crystal & symmetry & system & functional & remark & change in volume [%] \\
\hline
Cu2HgSnS4 & I-42m & at 6 GPa & DFT (r2SCAN) & - & -6.841 \\
Pb$_3$Ti$_2$O$_5$F$_4$ & I4/mmm & at 16 GPa & DFT (r2SCAN) & - & -9.725 \\
ScPt$_2$Cd & P4/mmm & at 10 GPa & DFT (r2SCAN) & - & -5.476 \\
TaVPd & P4mm & at 3 GPa & DFT (r2SCAN) & - & -1.431 \\
Ti$_3$Nb$_4$N$_7$ & R$\bar{3}$m & at 3 GPa & DFT (r2SCAN) & - & -0.947 \\
AuAlTi2O6 & P4/mmm & at 3 GPa & DFT (r2SCAN) & - & -1.500 \\
BaMgSeSO$_8$ & R3 & at 10 GPa & hybrid DFT (HSE06) & - & -13.27 \\
Ti$_3$O & R32 & at 6 GPa & DFT (r2SCAN) & - & -3.345 \\
In6N4PAs & P3m1 & at 6 GPa & DFT (r2SCAN) & - & -5.277 \\
La2OSeF2 & R-3m & at 12 GPa & DFT (r2SCAN) & - & -9.389 \\
Zr$_4$Ir$_2$Co & R$\bar{3}$m & at 4 GPa & DFT (r2SCAN) & - & -2.420 \\
TiRu$_2$MoN$_4$ & P$\bar{3}$m1 & at 12 GPa & DFT (r2SCAN) & - & -3.678 \\
As$_2$SSe$_2$ & R$\bar{3}$m & at 4 GPa & r²SCAN+D3(BJ) & - & -7.416 \\
Ta$_2$IrAl$_3$ & P6$_3$/mmc & at 16 GPa & DFT (r2SCAN) & - & -6.616 \\
CCl$_3$F$_3$Si & C2/m & at 1.5 GPa & HSE06+D3 & doubtful: two programs disagree under rVV10 & -13.59 \\
BiPOS2 & P4/nmm & at 2 GPa & r²SCAN+D3(BJ) & - & -2.816 \\
TaWMo$_2$C$_4$ & P3m1 & at 3 GPa & DFT (r2SCAN) & - & -0.836 \\
CaGaSn & P6$_3$/mmc & at 2 GPa & DFT (r2SCAN) & - & -4.029 \\
Au$_3$Cu$_4$Si & P4/mmm & at 6 GPa & DFT (r2SCAN) & - & -3.496 \\
CaInSn & P6$_3$/mmc & at 1 GPa & DFT (r2SCAN) & - & -2.254 \\
Hf$_6$VSb$_2$ & P$\bar{6}$2m & at 6 GPa & DFT (r2SCAN) & - & -4.418 \\
TiAl$_2$ & I4$_1$/amd & at 10 GPa & DFT (r2SCAN) & - & -7.075 \\
ordered Na$_{0.5}$Li$_{0.5}$BaNb$_2$O$_6$ & I4/mmm & at 6 GPa & DFT (r2SCAN) & - & -3.790 \\
S & P3$_2$21 & at 1 GPa & HSE06+D3 & - & -10.79 \\
In$_3$Al$_4$As$_4$Bi$_3$ & R3m & at 1 GPa & DFT (r2SCAN) & - & -1.811 \\
WPt$_5$ & P4/mmm & at 4 GPa & DFT (r2SCAN) & - & -1.389 \\
Pd$_7$In & I4/mmm & at 5 GPa & DFT (r2SCAN) & - & -2.632 \\
Mg4IrPtAl2 & P-6m2 & at 2 GPa & DFT (r2SCAN) & - & -1.947 \\
Mg2ScPd9 & R-3m & at 8 GPa & DFT (r2SCAN) & - & -4.878 \\
HfRhIn$_5$ & P4/mmm & at 2 GPa & DFT (r2SCAN) & - & -1.981 \\
HfTi2C2 & P3m1 & at 10 GPa & DFT (r2SCAN) & - & -5.870 \\
SrTa$_4$O$_{11}$ & P6$_3$22 & at 16 GPa & hybrid DFT (HSE06) & - & -7.492 \\